DFT results

[r2SCAN+D3(BJ)] H4SnN2F2 (C2/m), under +2.25% shear between [001] and [010] (remark: doubtful): hole mass (harmonic mean over directions) = 0.980 m_e
[DFT-PBEsol] La2Ti2O7 (Cmc21), +2.4% shear strain between [010] and [100] (remark: doubtful): hole mass (harmonic mean over directions) = 3.486 m_e
[DFT-PBE] alpha-quartz SiO2 (P3221) (remark: doubtful): hole mass (harmonic mean over directions) = 3.667 m_e
[RPBE] InBAlN3 (P21): hole mass (harmonic mean over directions) = 0.969 m_e
[DFT-PBEsol] Pb2SnTiS6 (Amm2) (remark: doubtful): hole mass (harmonic mean over directions) = 1.441 m_e
[DFT-PBE] ordered Sn0.75Ge0.25O2 (P2), +2% [010] uniaxial strain (remark: doubtful): hole mass (harmonic mean over directions) = 0.526 m_e
[DFT-PBEsol] Cs2PtH3F3 (Fmm2): hole mass (harmonic mean over directions) = 2.839 m_e, shear modulus (Hill average) = 7.22 GPa, Young's modulus (Hill average) = 18.98 GPa, Poisson's ratio (Hill average) = 0.314, longitudinal speed of sound in a polycrystal = 2.284 km/s
[PBEsol+D3(BJ)] aluminum sulfide (R3): hole mass (harmonic mean over directions) = 1.268 m_e
[DFT (r2SCAN)] CaBaTi2O6 (P4mm): hole mass (harmonic mean over directions) = 1.411 m_e
[optB86b-vdW] AlBNP (P-6m2), on the lattice of GaBNP: hole mass (harmonic mean over directions) = 0.246 m_e
[DFT-PBE] ordered Sn0.125Si0.875C (R3m): hole mass (harmonic mean over directions) = 0.610 m_e
[DFT-PBE] Hf2As2S (P-3m1) (remark: doubtful: the gap is so narrow that the bands may be inverted): hole mass (harmonic mean over directions) = 0.249 m_e
[DFT-PBE] PbCdSe2 (R-3m): hole mass (harmonic mean over directions) = 0.355 m_e
[DFT-PBE] MgZn5O6 (R3), +2% (0001) biaxial strain: hole mass (harmonic mean over directions) = 0.568 m_e, energy relative to the unstrained cell = 5.924 meV/atom, mean in-plane stress, positive in tension = 3.894 GPa
[GLLB-SC] β-quartz germanium dioxide (P6222), pressurized to 12 GPa: hole mass (harmonic mean over directions) = 2.855 m_e
[GLLB-SC] MgSnS2 (P4/nmm), pressurized to 4 GPa: hole mass (harmonic mean over directions) = 0.862 m_e